AgCuRu₂ [P2/m, No. 10] was studied in PBE, where its density of states within about 0.4 eV of the Fermi energy equals 1.169 states/eV per atom.
Within PBE+D2, a Ga substitutional on Sn (GaSn) in tin(II) oxide (SnO) [Pmmn, No. 59] (doped with 6.25% gallium and biaxially strained by -1.6% in the (100) plane) is found to have a density of states within about 0.4 eV of the Fermi energy of 0.098 states/eV per atom.
Ta substituting for Nb in Ti2NbN3 [I4/mmm] (1 in 5) was studied in PBEsol, where its density of states within about 0.4 eV of the Fermi energy equals 0.412 states/eV per atom.
A neutral Mg interstitial (Mgᵢ) in Mg₃Sn [P6₃/mmc, No. 194] (calculated in a cell of 24 atoms) was studied in r2SCAN, where its density of states within about 0.4 eV of the Fermi energy equals 0.335 states/eV per atom.
The neutral F interstitial (Fᵢ) in S₄TaW [P6̄m2, No. 187] (calculated in a cell of 24 atoms) was studied in PBE+D3(BJ) (remark: doubtful), where its density of states within about 0.4 eV of the Fermi energy equals 0.155 states/eV per atom.
Within WC, a Si substitutional on Ga (SiGa) (next to 1 N) in Ga₂NP [P3m1, No. 156] (5.56% Si-doped) is found to have a density of states within about 0.4 eV of the Fermi energy of 0.061 states/eV per atom.
Hf₂Se₈TiZr [P3̄m1, No. 164] was studied in rev-vdW-DF2, where its density of states within about 0.4 eV of the Fermi energy equals 0.213 states/eV per atom.
Within r2SCAN, AsCuGe [F4̄3m, No. 216] is found to have a density of states within about 0.4 eV of the Fermi energy of 0.220 states/eV per atom.
A neutral missing W atom (VW) (next to 1 Mo and 7 W) in MoW₆ [C2/m, No. 12] (calculated in a cell of 28 atoms) was studied in PBEsol, where its density of states within about 0.4 eV of the Fermi energy equals 0.499 states/eV per atom.
Ag₁₀Cu₂SbSn₃ [Pm, No. 6] was studied in r2SCAN, where its density of states within about 0.4 eV of the Fermi energy equals 0.250 states/eV per atom.
molybdenum(IV) telluride (MoTe₂) [P2₁/m, No. 11] was studied in rVV10, where its density of states within about 0.4 eV of the Fermi energy equals 0.377 states/eV per atom.
A Fe substitutional on Al (FeAl) in AlCo₂Ti [P4/mmm, No. 123] (12.5% Fe-doped) was studied in PBE, where its density of states within about 0.4 eV of the Fermi energy equals 0.614 states/eV per atom, its spin polarization near E_F equals 21.86 %, its total magnetic moment per cell equals 11.97 μ_B and its maximum atom-resolved spin moment equals 2.787 μ_B.
Within optB88-vdW, tungsten monophosphide (WP) [P6̄m2, No. 187] is found to have a density of states within about 0.4 eV of the Fermi energy of 0.372 states/eV per atom.
Within LDA, a neutral missing Zn atom (VZn) in As₂MgP₄Zn₂ [P4̄2m, No. 111] (calculated in a cell of 36 atoms) is found to have a density of states within about 0.4 eV of the Fermi energy of 0.417 states/eV per atom.
Within PBEsol, a neutral Pt interstitial (Ptᵢ) in Al₄CuPt [P4/mmm, No. 123] (calculated in a cell of 24 atoms) is found to have a density of states within about 0.4 eV of the Fermi energy of 0.329 states/eV per atom.
NbS₂Se₂W [P6̄m2, No. 187] was studied in r²SCAN+rVV10 (remark: doubtful), where its density of states within about 0.4 eV of the Fermi energy equals 0.401 states/eV per atom.